Calculated properties

Al3ScTh2 in P63/mmc, #194 by r2SCAN meta-GGA -> mean net atomic charge of Th from Bader analysis 0.78 e, mean net atomic charge of Sc from Bader analysis 1.23 e, mean net atomic charge of Al from Bader analysis -0.93 e
RuCuLiF6 in Pc, #7 by r2SCAN meta-GGA -> mean Bader atomic volume of lithium 3.0 Å3, mean Bader atomic volume of copper 9.4 Å3, mean Bader atomic volume of ruthenium 11.9 Å3, mean Bader atomic volume of fluorine 12.8 Å3
TiCrTlCl6 in C2/c, #15 by r2SCAN+U+rVV10 -> Ti-site Vzz 7.20 ×10²¹ V/m², electric field gradient asymmetry η at the titanium nucleus 0.24, Ti quadrupolar coupling magnitude 43.0 MHz, highest Ti NQR frequency 9.16 MHz
VInHgI6 in P312, #149 by r2SCAN+U+rVV10 -> N(EF) with SOC 0.43 per eV per atom
Zn2Zr2Hf in P4/mbm, #127 by r2SCAN meta-GGA -> mean Bader atomic volume of hafnium 21.8 Å3, mean Bader atomic volume of zirconium 17.1 Å3, mean Bader atomic volume of zinc 20.8 Å3
Au6MgSc in C2/m, #12 by r2SCAN meta-GGA -> bare conduction-electron plasma energy Ep 5.32 eV, minimum unscreened plasma energy over polarizations 4.96 eV, −ε1/ε2 at 633 nm 0.40, solar absorptivity of the opaque material 35 %, daylight transmittance of a 10 nm film 25 %, width of the hyperbolic region 0.00 eV
C10H10O4S2 in P-1, #2 by r2SCAN+rVV10 shifted to the HSE06 gap -> principal refractive index at 589 nm (axis inclined 24° to c) 1.61, refractive index at 589 nm for light polarized at 25° to a 1.92, refractive index for 589 nm light polarised at an angle of 32° to the b-axis 2.12
SnGa2In2 in P4/mbm, #127 by r2SCAN meta-GGA -> N_5s(EF) of In in states/(eV·In atom) 0.13, N_5p(EF) of In in states/(eV·In atom) 0.25, N_4s(EF) of Ga in states/(eV·Ga atom) 0.088, N_4p(EF) of Ga in states/(eV·Ga atom) 0.27, N_5s(EF) of Sn in states/(eV·Sn atom) 0.097, N_5p(EF) of Sn in states/(eV·Sn atom) 0.39
NbTlOCl4 in C2, #5 by r2SCAN+rVV10 shifted to the HSE06 gap -> RI at 589 nm (along b) 2.18, refractive index at 589 nm normal to the bc plane 2.22, refractive index at 589 nm for light polarized along c 2.42
Sn7Zr10 in P-31m, #162 by r2SCAN meta-GGA -> bare conduction-electron plasma energy Ep 2.21 eV, minimum unscreened plasma energy over polarizations 1.64 eV, lowest-energy plasmon 16.11 eV, solar absorptivity of the opaque material 49 %, daylight transmittance of a 10 nm film 29 %, width of the hyperbolic region 0.00 eV
Mn8WZr3 in P1, #1 by r2SCAN meta-GGA -> N(EF) with SOC 0.86 per eV per atom, cohesive energy Ec including the spin-orbit interaction 4.22 eV per atom
InAg2AcF8 in P2/m, #10 by r2SCAN meta-GGA -> mean Bader atomic volume of silver 19.4 Å3, mean Bader atomic volume of indium 11.4 Å3, mean Bader atomic volume of actinium 21.4 Å3, mean Bader atomic volume of fluorine 13.9 Å3
Al3Fe2Y3O12 in Ia-3d, #230 by r2SCAN+U shifted to the HSE06 gap -> refractive index n (λ → ∞) 1.91, high-frequency dielectric constant 3.63, index of refraction n for 589 nm light 1.94, Abbe number Vd 34, E_onset (direct absorption, α = 1/μm) 4.27 eV, calculated offset of the absorption onset above the band gap 0.05 eV
BiSnF7 in P21/c by r2SCAN meta-GGA -> K0 43 GPa
Co2Y7Se2 in Imm2, #44 by r2SCAN meta-GGA -> N_4d(EF) of Y in states/(eV·Y atom) 0.66, N_3d(EF) of Co in states/(eV·Co atom) 0.30, N_4p(EF) of Se in states/(eV·Se atom) 0.044
Ni4LaP2 in P42/mnm, #136 by r2SCAN meta-GGA -> ε2^inter(3 eV) 11, ε2^inter(5 eV) 8.1
Pd6SbTe2 in I4mm, #107 by r2SCAN meta-GGA -> N_4d(EF) of Pd in states/(eV·Pd atom) 0.34, N_5s(EF) of Sb in states/(eV·Sb atom) 0.051, N_5p(EF) of Sb in states/(eV·Sb atom) 0.53, N_5s(EF) of Te in states/(eV·Te atom) 0.025, N_5p(EF) of Te in states/(eV·Te atom) 0.54
Ga4Pt2YCa in Amm2, #38 by r2SCAN meta-GGA -> ΔHf -0.93 eV per atom
RhCo8Fe2 in C2/m, #12 by r2SCAN meta-GGA -> occupation n_3d per Fe atom 6.7, centroid of the occupied Fe 3d PDOS (EF = 0) -2.96 eV, occupation n_3d per Co atom 7.7, centroid of the occupied Co 3d PDOS (EF = 0) -2.80 eV, occupation n_4d per Rh atom 8.4, centroid of the occupied Rh 4d PDOS (EF = 0) -3.38 eV
Pd3Cr in I4/mmm, #139 by r2SCAN meta-GGA -> plasma energy 4.58 eV, Fermi-surface rms average of vF 3.45 ×10⁵ m/s, ρλ 9.31 ×10⁻¹⁶ Ω m², minimum plasma frequency 4.05 eV, largest principal value of ωp 4.82 eV, ρλ along the most favorable axis 8.33 ×10⁻¹⁶ Ω m²
Au2Pd2La5 in Cmce, #64 by r2SCAN meta-GGA -> mean net atomic charge of La from Bader analysis 1.32 e, mean net atomic charge of Pd from Bader analysis -1.60 e, mean net atomic charge of Au from Bader analysis -1.71 e
Sr4CN4 in Pnma, #62 by r2SCAN meta-GGA -> occupation n_2p per C atom 2.0, occupied C 2p band centre relative to the VBM -6.79 eV, occupation n_2p per N atom 4.5, occupied N 2p band centre relative to the VBM -2.28 eV
AlNb5As2 in I4/mcm, #140 by r2SCAN meta-GGA -> modulus of rigidity (G) 103 GPa, modulus of elasticity 261 GPa, Poisson ratio (ν) 0.27, mass density 7.99 g/cm³, bulk modulus −V(∂P/∂V) 185 GPa, A^U 0.08
Sn6GaMg5 in Cmmm, #65 by r2SCAN meta-GGA -> R at λ = 450 nm 78 %, R at λ = 550 nm 79 %, R at λ = 633 nm 78 %, R at λ = 650 nm 78 %